ZnCl2 (space group R-3m) / r2SCAN+rVV10 / calculated band gap of the free-standing monolayer 5.34 eV